With r2SCAN+rVV10, we obtain for an Ag₂SO₄(011)/BaSnO₃(110) junction a work of separation (WoS) of 1.40 J/m^2, a minimum atom–atom distance between film and substrate of 2.30 Å and an interface dipole Δ of -0.327 eV. Calculations on a CdCl₂(0001)/PbTe(100) junction with r2SCAN+rVV10 yield a work of separation (WoS) of 0.238 J/m^2, a minimum atom–atom distance between film and substrate of 3.76 Å and an interface dipole Δ of -0.0990 eV. With r2SCAN with HSE06 band edges, we obtain for a Sr/CdSe(0001) Schottky junction (remark: this method failed a lab check: a barrier's change between two contacts on one III–V crystal; this method failed a lab check: a barrier's change between two nitrides or other such compounds on Si or Ge) an n-type SBH of -0.515 eV and a p-type SBH of 1.93 eV. With r2SCAN+rVV10 with HSE06 band edges, we obtain for ZnTe(110) with a RbBr(110) overlayer a barrier height for holes going from the film to the substrate of -2.14 eV and a barrier height for electrons going from the substrate to the film of 1.19 eV. Calculations on the HfSiS/1L-SnS contact with r2SCAN+rVV10 yield an unrelaxed work of adhesion of 0.329 J/m^2, a vertical distance between the monolayer and the surface of 3.15 Å, a WF of the contact of 4.76 eV and a shift of the vacuum level caused by the 2D overlayer of -0.148 eV. Calculations on NaCuSi₃S₇ (P3₁, trigonal) with r2SCAN meta-GGA yield a magnetic moment per atom of 0.00 Bohr magnetons per atom. With r2SCAN+rVV10 with HSE06 band edges, we obtain for R-3c Al2O3(0001) on P-3m1 MgO2H2(0001) a barrier height for holes going from the film to the substrate of 1.82 eV and a barrier height for electrons going from the substrate to the film of 3.47 eV. Calculations on HgCdTe₂(100) [zincblende (110)] with a hexagonal BN(0001) overlayer, fit 4 with r2SCAN+rVV10 with HSE06 band edges yield a barrier height for holes going from the film to the substrate of -1.44 eV and a barrier height for electrons going from the substrate to the film of 3.65 eV. Calculations on Fm-3m KCl(100) on R-3m KPrS2(0001), fit 3 with r2SCAN+rVV10 yield a work of separation (WoS) of 0.256 J/m^2, a minimum atom–atom distance between film and substrate of 2.95 Å and an interface dipole Δ of 1.37 eV. With r2SCAN+rVV10, we obtain for a Ca(100)/BaO(100) junction a minimum atom–atom distance between film and substrate of 2.28 Å and an interface dipole Δ of 1.96 eV. Calculations on Al₀.₁₂₅Ga₀.₈₇₅As₀.₃₇₅Sb₀.₆₂₅/Ge₀.₉₃₇₅Sn₀.₀₆₂₅ grown on ZnS₀.₄Te₀.₆(110) with HSE06 + spin-orbit coupling (remark: this method failed a lab check: barrier for electrons) yield a barrier height for electrons going from the first layer to the second layer of -0.561 eV. Calculations on a PrOI(001)/NiF₂(100) junction with r2SCAN+rVV10 yield a work of separation (WoS) of 0.174 J/m^2, a minimum atom–atom distance between film and substrate of 3.17 Å and an interface dipole Δ of -0.192 eV. With r2SCAN+rVV10 with HSE06 band edges, we obtain for Fm-3m Ni(111) on Fm-3m CdF2(111) (remark: this method failed a lab check: a barrier's change between two metals on one substrate) an n-type SBH of 0.665 eV and a p-type SBH of 4.56 eV. Calculations on ScTaO₄(110) contacted by In(110), fit 2 with r2SCAN+rVV10 with HSE06 band edges (remark: this method failed a lab check: a barrier's change between two metals on one substrate) yield an n-type SBH of 1.57 eV and a p-type SBH of 4.23 eV. With r2SCAN+rVV10, we obtain for Im-3m W(110) on P6/mmm TaB2(10-11) a work of separation (WoS) of 4.66 J/m^2, a minimum atom–atom distance between film and substrate of 2.32 Å and a ΔΦ (film relative to the substrate) of 0.618 eV. Calculations on Rb₂CaHf₃O₈ (R3̄m, rhombohedral) (partner: Ru(0001)) with a learned potential, on a structure that it relaxed and DFT didn't yield a W_ad on Ru(0001) (MLIP energies and geometry, not DFT-relaxed) of 0.15 J/m^2. With r2SCAN+rVV10, we obtain for I4/mmm Sr3Ti2O7(001) on Fm-3m MgO(100) a work of separation (WoS) of 0.565 J/m^2, a minimum atom–atom distance between film and substrate of 2.19 Å and an interface dipole Δ of -0.989 eV. With r2SCAN+rVV10, we obtain for a ZrRu(100)/AlN(112̄0) junction, fit 2 a minimum atom–atom distance between film and substrate of 2.08 Å and an interface dipole Δ of -0.299 eV. With r2SCAN+rVV10 with HSE06 band edges, we obtain for cubic ZnS(100) with a NaCl(100) overlayer, fit 2 a barrier height for holes going from the film to the substrate of -2.57 eV and a barrier height for electrons going from the substrate to the film of 0.716 eV. Calculations on a BiOI(001)/SrWO₄(001) junction with r2SCAN+rVV10 yield a work of separation (WoS) of 0.328 J/m^2, a minimum atom–atom distance between film and substrate of 3.35 Å and an interface dipole Δ of -0.339 eV. Calculations on Pm-3m YB6(110) on F-43m BAs(110) with r2SCAN+rVV10 yield a minimum atom–atom distance between film and substrate of 1.71 Å and an interface dipole Δ of 0.606 eV. With r2SCAN+rVV10, we obtain for a HoRh(100)/hexagonal GaN(112̄0) junction (remark: this method failed a lab check: work of separation) a work of separation (WoS) of 2.48 J/m^2. Calculations on ZrAl₃ (P4/mmm, tetragonal) with r2SCAN meta-GGA yield an energy liberated by reaction with solid Al of 0.00 eV per Al atom and a first-step mass gain due to Al uptake of 0.0 %. With r2SCAN+rVV10, we obtain for Fm-3m Au(100) on Fm-3m CaO(100), fit 2 a minimum atom–atom distance between film and substrate of 2.28 Å and an interface dipole Δ of 2.06 eV.